Calculated properties

Task: estimate the PBEsol result for Nb$_{2}$RhCo$_{3}$ (space group R$\bar{3}$m).
Answer: computed band gap 0.00 eV

Q: What does PBEsol give for Mn$_{5}$B$_{3}$ (space group I4/mcm)?
A: The lowest optical phonon at the zone centre (negative if imaginary) is 164.5 cm⁻¹.

Q: What does PBEsol give for Fe$_{3}$Co$_{3}$Pt$_{2}$ (space group P4mm)?
A: The formation energy is -0.05 eV/atom.

Task: estimate the mTASK result for LuF$_{3}$ (lutetium fluoride) (space group Pmmn) (on the lattice of LaF3).
Answer: mean electron effective mass 3.05 m_e

Task: estimate the LDA result for Lu$_{3}$ScSb$_{4}$ (space group Pm$\bar{3}$m).
Answer: reflectance at 589 nm 44.16 %, refractive index at 589 nm 3.603, refractive index at 193 nm 1.550 and extinction coefficient at 193 nm 2.017

Q: What does r2SCAN+D3(BJ)-ATM give for Hf$_{2}$IrAl$_{5}$ (space group C2/m)?
A: The formation energy is -0.38 eV/atom.

Task: estimate the r2SCAN result for Nb$_{5}$WCo$_{4}$ (space group P4/mmm) (-0.75% uniaxial strain along [001]).
Answer: volume 14.6 Å³/atom

Q: What does LDA give for S$_{2}$As$_{2}$O$_{9}$ (space group P2$_{1}$/c)?
A: The mean electron effective mass is 1.43 m_e.